{"formula": "TaTiCo3Cu", "sg": "R3m, No. 160", "case": "+0.8% [0001] uniaxial strain", "xc": "DFT-PBEsol", "electronic density of states near the Fermi level (within about 0.2 eV) [states/eV per atom]": 1.280, "total energy per atom referenced to zero strain [meV/atom]": 0.896, "uniaxial stress (tension positive) [GPa]": 2.581}
{"formula": "Cs2AgCuTe2", "sg": "P-6m2, No. 187", "xc": "DFT-PBEsol", "formation energy from the elements [eV atom⁻¹]": -0.57}
{"formula": "Sc3Au2Hg", "sg": "P4/mmm, No. 123", "xc": "DFT-PBEsol", "mean atomic volume [Å³ per atom]": 19.5}
{"formula": "CuAuLi8", "sg": "I4_1/a, No. 88", "case": "-0.5% isotropic strain within the (001) plane", "xc": "DFT-PBEsol", "electronic density of states near the Fermi level (within about 0.4 eV) [states/eV per atom]": 0.368, "total energy per atom referenced to zero strain [meV/atom]": 0.072, "average in-plane normal stress (+ tensile, − compressive) [GPa]": -0.176}
{"formula": "LaGeTe3", "sg": "P-31m, No. 162", "xc": "MACE-MPA-0+D3(BJ) (machine-learned potential)", "elastic modulus C44 [GPa]": 13.14, "νH": 0.314}
{"formula": "Zn2GeO4", "sg": "R-3, No. 148", "case": "-1% [0001] uniaxial strain", "xc": "hybrid DFT (HSE06)", "calculated band gap [eV]": 4.05, "experimental value": "unstrained Zn2GeO4 (R-3): band gap 4.68 eV"}
{"formula": "Ru2Al3Ga", "sg": "C2", "xc": "PET-OMat-S (machine-learned potential)", "bulk modulus B [GPa]": 161}
{"formula": "NiZn2In", "sg": "P6_3/mmc, No. 194", "xc": "PET-OMat-S (machine-learned potential)", "formation energy from the elements [eV atom⁻¹]": -0.09}
{"formula": "ordered Sr0.5Ca0.5ZrO3", "sg": "P4/mmm, No. 123", "xc": "DFT-PBEsol", "strong-absorption onset (α = 10 μm⁻¹) [eV]": 4.285, "power reflection coefficient at 589 nm [%]": 14.98, "n at 589 nm": 2.263, "589 nm extinction coefficient": 0.000, "n at 193 nm": 1.944, "193 nm extinction coefficient": 1.694}
{"formula": "Pd3Te8", "sg": "R-3, No. 148", "case": "+0.8% [0001] uniaxial strain", "xc": "DFT-PBEsol", "mean atomic volume [Å³ per atom]": 24.6}
{"formula": "InSbSe2Te", "sg": "P3m1, No. 156", "xc": "HSE06+D3(BJ)", "calculated band gap [eV]": 0.22}
{"formula": "Cd3Y2O6", "sg": "R3m, No. 160", "case": "in the Mg3Y2O6 lattice", "xc": "GW (G0W0 from HSE06)", "calculated minimum direct band gap [eV]": 2.416}